Calculated properties

an adsorbed H atom on the mixed Co–Si termination of CoSi(100) in the presence of preadsorbed I (6.0 atoms nm⁻²) (simulation cell of 1.17 nm² in the surface plane) was studied in RPBE//rev-vdW-DF2 (remark: the same calculation in rev-vdW-DF2 missed its lab check on clean surfaces), where its H2(g)-referenced formation energy equals 0.02 eV and its adsorption energy relative to that on the clean surface (positive = destabilized) equals 0.14 eV.
Within r2SCAN+rVV10//rev-vdW-DF2, the reaction Al(CH3)3* → Al(CH3)2* + CH3* on Al-terminated RuAl(100) precovered with 1.9 chd per nm² (1.61 nm² cell, chd: 1,3-cyclohexadiene) (remark: this method puts whole depositions too far uphill; the program warned about an electronic state) is found to have a ΔE of reaction with adsorbates at infinite separation of 0.28 eV.
Within GGA-PBEsol, the band of the scissor of NH2 bonded to Hf and Si (3 modes per cell) at the reacting site after the step N-H* + HfI4 → N-HfI3* + HI on β-Si3N4(0001) with surface densities of 6.0 nm⁻² for NH2 and 6.0 nm⁻² for NH (lateral cell size 1.5 nm²) (remark: such values missed their lab check in r2SCAN+rVV10; the product may have lower forms) is found to have an intensity-weighted mean harmonic frequency of 1461 1/cm.
Within HSE06 on r2SCAN geometries, an extra Mo atom in borophosphosilicate glass with three B and two P to 14 Si (charge +1, mean over cells) (remark: not checked against measurements; the glass is a bond-switching model; an electronic state is unsure) is found to have an energy barrier to migrate 10 Å from the most stable site of 2.24 eV.
Random vacancies on the Co sublattice of Co2Si in Pnma, orthorhombic (12.0 per 100 lattice sites, i.e. 18% of the Co sublattice, ferromagnetic initialization) was studied in GGA-PBEsol (remark: any ferromagnetism of this host is weak, and may not be real; a cell changed shape, which a film might not allow), where its mean absolute value of the on-site magnetic moments m_i equals 0.08 μ_B and its largest local magnetic moment magnitude equals 0.70 μ_B.
Within rev-vdW-DF2, Cu(CH3NC(CH2)NCH3) adsorbed on Al/Cu-terminated θ-CuAl2(101) is found to have a shortest Cu–Al bond length between adsorbate and surface of 2.44 Å, a shortest copper-copper bond from adsorbate to surface of 2.65 Å, a shortest N–Al bond length between adsorbate and surface of 1.93 Å, a shortest N–Cu bond length between adsorbate and surface of 2.13 Å, a r(C–C) within the adsorbate of 1.35 Å and an intramolecular Cu–N bond length of the adsorbed species of 2.10 Å.
Within r2SCAN ΔSCF on r2SCAN+rVV10 geometries, a Cl atom (in Cl2Zr; bonded to Zr) of the adsorbed product of the step O-H* + O-ZrCl3* → (O)2ZrCl2* + HCl (earlier: ZrCl4 binds at O-H and loses Cl as HCl) on amorphous InGaZnO4 with 6.9 OH per nm² (coverage 0.86 per nm²) (remark: its lab check passed, but had no case like this; one small patch, and a learned potential made the glass; the surface is metastable, as it has a lower form; the product may have lower forms) is found to have a Cl 2p3/2 BE (vs. E_vac of the adsorbate-free surface, one-point calibration to experiment) of 202.65 eV.
Within r2SCAN on HSE06 geometries, Te_Si–Au_Si in Si (charge 0, spin 1/2, about Cs symmetry, nucleus: Si with 4 Si at 2.36 to 2.37 Å, 3.81 Å from the atom with the most spin, mean of 2 alike) is found to have a Voronoi atomic spin population ρ of 0.039 electrons.
the product complex of the gas-phase ligand exchange RhCl3 + GeH4 → RhHCl2 + GeH3Cl (singlet) was studied in ωB97X-D3(BJ), where its internuclear distance R(Rh–Ge) of the additional bond between the two reactant fragments equals 2.42 Å, its MBO(Rh–Ge) for the additional bond between reactants 1 and 2 equals 0.56, its internuclear distance R(Rh–H) of the additional bond between the two reactant fragments equals 1.70 Å, its MBO(Rh–H) for the additional bond between reactants 1 and 2 equals 0.41 and its total Hirshfeld charge of the reactant 1 fragment equals -0.31 e.
The reaction Ge-Ge + H2S → Ge-SH + H-Ge of one molecule with one Ge-Ge bond in amorphous GeSe (at one 2.72 Å bond picked as typical, with the attacked Ge bonded to 2 Se and 1 Ge, and the leaving Ge to 2 Se and 2 Ge at angles of 114°, 115° and 127° to the bond) was studied in rev-vdW-DF2 on r2SCAN+rVV10 geometries (remark: not checked against measurements; a learned potential made the glass; other bonds change too; includes a lasting rearrangement of the glass), where its energy of the pre-reaction complex relative to the gas-phase molecule and the bare glass equals 0.83 eV.
Within r²SCAN, substitutional Zr at the Al site of the Σ5 (310)[001] symmetric tilt grain boundary in CsCl-type RhAl (one segregated atom for every 0.84 nm² of boundary) (remark: not checked against measurements) is found to have an energy change on moving the solute from a substitutional site in bulk RhAl to the most stable segregation site of -1.20 eV.
a single Au atom adsorbed on the Ti(0001) surface at a biaxial tensile strain of 1.5% was studied in transition-state theory on r2SCAN+rVV10 with PBEsol's prefactor (remark: not checked against measurements; only a scale, as the barrier is under 3 kT), where its single-path hopping rate in the most favourable direction at 250 °C equals 1.3e+11 s⁻¹ and its single-path hopping rate in the most favourable direction at 400 °C equals 2.3e+11 s⁻¹.
Within r2SCAN+rVV10, the ligand transfer F* + SiI(CH3)3 → I* + SiF(CH3)3, which hands I to a top Zn atom (originally bonded to 4 F and 1 O) on fluorinated wurtzite ZnO(10-10) with 11.9 F/nm² (lateral cell area of 1.34 nm²) (remark: the surface is metastable, as it has a lower form) is found to have a ZPVE correction to the activation barrier from the adsorbed state of -0.02 eV, a zero-point vibrational energy correction to the TS energy, with separated reactants as the zero of energy of -0.02 eV, a zero-point energy contribution to the adsorption energy prior to reaction of 0 eV and a zero-point energy correction to the reaction energy, from separated reactants to separated products of 0.01 eV.
perovskite SrHfO3 with 1 Bi_Sr and 1 Na_Sr substitutions in 8 formula units (lowest-energy configuration found, zero stress, space group P1, pseudocubic axes with a ≤ b ≤ c) was studied in r2SCAN+rVV10 (remark: not checked against measurements; functionals give different space groups), where its lattice constant a equals 4.056 Å, its lattice parameter b equals 4.061 Å, its c-axis lattice constant equals 4.077 Å, its cell volume divided by the number of formula units equals 67.15 Å3, its mean metal–anion–metal bridging angle between octahedra equals 155.5 ° and its largest deviation of α, β or γ from 90° equals 0.5 °.
Sn_Si–Sn_Si in α-quartz SiO2 in P3_221, trigonal (charge -1, spin 1/2, about C1 symmetry, nucleus: Si with 4 O at 1.59 to 1.62 Å, 4.89 Å from the atom with the most spin) was studied in r2SCAN on HSE06 geometries (remark: a lower, rearranged state exists; the isotropic part lacks core polarization), where its Si-29 contact hyperfine constant equals -24.0 MHz and its anisotropic HF interaction constant b for ²⁹Si (defined by A∥ = a + 2b) equals -1.45 MHz.
Within TASK on r2SCAN geometries, InGaZnO4 (R3m) with B on 11.1% of the In sites (1.4×10²¹ cm⁻³) (crystal with Ga and Zn in separate layers, periodic array of neutral dopants, at the undoped r2SCAN lattice, site symmetry m, no spin-orbit coupling) (remark: not checked against measurements; another form is close in energy, and other methods may prefer it) is found to have an impurity potential seen by electrons 1.51 eV from E_C at a crystal momentum transfer of 0.73 Å⁻¹ (rms matrix element × V_cell) of 85 eV Å³.
Within HSE06 on r2SCAN+rVV10 geometries, Be-doped monoclinic Hf0.5Zr0.5O2 (P21/c) with Be on 3.12% of cation sites and charge-compensating vacancies on 1.56% of O sites (polar-phase (001) in-plane lattice, ε_∥ = +2%, this phase in its lowest-energy epitaxial orientation, single quasirandom Zr16Hf15BeO63 supercell) (remark: not checked against measurements) is found to have an energy of the highest filled state with respect to the polar Pca2_1 film's, with the anions as the alignment reference of 0.04 eV and a ΔE_C relative to the polar Pca21 film (aligned at the anions) of -0.05 eV.
Within r²SCAN, gallium impurity atoms dissolved in Ta2C in P-3m1, trigonal (rich limits from the elemental reference phases or the onset of spontaneous vacancy formation, neglecting secondary compound phases) (remark: this method missed its lab check) is found to have an equilibrium activation energy Q for diffusion via Ta vacancies in the Ta-rich limit, measured from its lowest-energy site of 8.35 eV and an equilibrium activation energy Q for diffusion via Ta vacancies in the C-rich limit, measured from its lowest-energy site of 7.26 eV.
The reaction AsH2C(CH3)3(g) + CH3* → AsHC(CH3)3* + CH4(g) (exchange with a surface group; the molecule's H atom bonds to the surface group's C atom, and the rest of the molecule stays on the surface) at a surface In atom on InSb (110) surface, otherwise clean (neighbouring Sb capped by H, 1.80 nm² simulation cell) was studied in HSE06-D3(BJ)//r2SCAN+rVV10 (remark: not checked against measurements), where its transition-state energy relative to the adsorbed state equals 1.17 eV, its transition-state energy relative to the separated reactants equals -0.01 eV and its E_a,rev (from adsorbed products) equals 1.43 eV.
Ca on Zr's site next to interstitial H in monoclinic ZrO2 in P21/c (charge 0, spin 1/2, about C1 symmetry, nucleus: Ca with 1 H at 2.21 Å and 7 O at 2.22 to 2.50 Å, part of the defect, 2.5 Å from the atom with the most spin) was studied in r2SCAN on HSE06 geometries (remark: this charge is never the stable one), where its eQV_zz/h for ⁴³Ca equals -1.48 MHz and its Voronoi atomic spin population ρ equals 0.006 electrons.
TiCpCl3 adsorbed on Al-terminated Al3Ti(110) precovered with 5.0 C2H5 per nm² (simulation cell of 1.4 nm² in the surface plane) was studied in rev-vdW-DF2, where its work function shift upon adsorption equals 0.05 eV and its highest harmonic wavenumber of the adsorbate equals 3167 1/cm.
A Zn atom (bonded to 4 O; 3.93 Å from the defect) at an O vacancy holding one H (charge +1; as H on metal; the missing O was bonded to 4 Zn; nearest metals Zn at 1.9 Å, Zn at 2.0 Å, Zn at 2.0 Å, Zn at 3.0 Å and Zn at 3.5 Å) in amorphous In-Zn mixed oxide with a molar In-to-Zn ratio of 1:3 was studied in r²SCAN (remark: such values missed their lab check; a learned potential made the glass; the sign means little, as η is near 1), where its ⁶⁷Zn NQCC (C_Q) equals -22.1 MHz and its EFG asymmetry parameter η equals 0.96.
an O vacancy with added NH near the interface of amorphous La2O3 on amorphous SiO2 (0.5 Å into the amorphous La2O3 from interface 1) was studied in HISS (remark: one site in one model; a metastable level in HSE06; the same calculation in HSE06 missed its lab check), where its (+1/0) charge transition level above the VBM of amorphous La2O3 equals 1.35 eV.
Within r2SCAN-D4/SMD//B3LYP-D4, H3PO4-mediated Si–N bond cleavage in the SiF3-NHSiH3 cluster model of SiN_x in water (2 added explicit waters, c(etchant) = 1 mol/L, along the associative path) (remark: this method missed its lab check; no saddle was found, so a constrained structure stands in for it) is found to have a free energy of the third transition state (Si-N bond breaking) with respect to the isolated reactants at 25 °C of 9.6 kJ mol⁻¹.
A Zn atom (bonded to 4 O; 3.90 Å from the defect) at interstitial H (charge -1; as H on metal; nearest metals Zn at 1.6 Å, Ga at 2.6 Å, Zn at 2.7 Å, Zn at 3.0 Å and Ga at 3.0 Å) in amorphous Ga-Zn mixed oxide with a molar Ga-to-Zn ratio of 1:5 was studied in r²SCAN (remark: such values missed their lab check; a learned potential made the glass; usually not the lowest form at this charge; includes a lasting rearrangement of the glass), where its ⁶⁷Zn NQCC (C_Q) equals 13.9 MHz and its EFG asymmetry parameter η equals 0.68.
Within r2SCAN+rVV10//rev-vdW-DF2, [CH3][N]1[SiH2]2[N]([CH3])[C]12[CH3] adsorbed on Ni/Si-terminated NiSi(010) (axes b < a < c) (remark: the same calculation in rev-vdW-DF2 missed its lab check; a bond is so stretched that an adsorbate may be little more than its pieces; some starts fell apart, so it may be short-lived) is found to have an energy of formation from CH4(g), NH3(g), SiH4(g) and H2(g) of 2.34 eV.
Within LAK on r2SCAN geometries, C-doped InN (P63mc, 2.78% of In sites substituted, 8.9×10²⁰ cm⁻³) (periodic array of neutral dopants, undoped r2SCAN lattice, site symmetry m, no SOC) (remark: not checked against measurements) is found to have a ΔE of the lowest split CBM level (doped minus undoped) of -0.136 eV, an unfolded spectral weight of the lowest component of the split conduction band minimum of 72 %, a change in energy on doping of the second-lowest level arising from the conduction band edge splitting of 0.049 eV and a spectral weight of the second-lowest sublevel of the split CBM of 18 %.
An ordered monolayer of the phosphonic acid C7H9O3P (R-PO(OH)2 → RPO3H* + ½ H2, R = benzyl) on bare Ir(111) (5.24 molecules per nm², 2 per cell) was studied in rev-vdW-DF2 (remark: not checked against measurements; a thicker slab probably binds a little more strongly), where its ΔE_rxn per molecule (vs uncoated surface + gas, negative if favourable) equals -1.32 eV and its area-normalized reaction energy with respect to the uncoated substrate and the vapor (negative values favorable) equals -6.9 eV/nm².
Within r2SCAN+rVV10, Pca2_1 HfO2:(Al,Y) with 3.12% Al and 3.12% Y on the cation sublattice and 1.56% charge-compensating V_O on the O sublattice (cell and ions relaxed to zero stress, single Hf30AlYO63 SQS cell) is found to have an effective CN of Al of 4.9, a mean bond distance of Al to its bonded neighbours of 1.882 Å, an effective CN of Hf of 6.6, a mean bond distance of Hf to its bonded neighbours of 2.126 Å, an effective CN of Y of 6.8 and a mean bond distance of Y to its bonded neighbours of 2.257 Å.
Within PBE0-D3(BJ)//ωB97X-D3(BJ), the gas-phase dissociation Cr(C2Me2)(CO)4 → Cr(C2Me2)(CO)3 + CO (C2Me2: 2-butyne) (remark: not checked against measurements; a ground state's spin is unsure) is found to have a D_0 of 1.91 eV.
Within B2GP-PLYP-D3(BJ)//ωB97X-D3(BJ), the gas-phase dissociation CoCp(NMe3) → Co(NMe3) + Cp (remark: not checked against measurements) is found to have a D_0 of 3.89 eV.
Within optB88-vdW//rev-vdW-DF2, the decomposition of surface-bound SiH2Cl2 to surface-bound SiHCl2 and H on Si-terminated PtSi(011) (b < a < c) bearing an Cl precoverage of 6.3 per nm² (simulation cell of 1.58 nm² in the surface plane) (remark: the same calculation in rev-vdW-DF2 missed its lab check on clean surfaces' barriers; the surface itself rearranges; it binds differently on the clean surface) is found to have a change in transition-state energy from the clean surface, with both energies relative to the gas of 0.69 eV.